With DFT (r2SCAN), we obtain for the Pd adatom on a Fe2P-type Pd2Si(0001) surface terminated by both Pd and Si atoms (ideal cut, lowest-energy termination) (remark: not checked against measurements; the crystal distorts easily, so it may depend on the cell) a magnitude of the imaginary frequency at the transition state of 1.2 THz.
Calculations on the Co adatom on Si-terminated fluorite CoSi2(311) (ideal cut, lowest-energy termination) with DFT (r2SCAN) (remark: not checked against measurements; its lowest form is Si vacancy plus Si adatom plus Co adatom; this ideal face wouldn't be stable in equilibrium) yield a TS imaginary frequency, magnitude, [0-11] direction of 1.2 THz.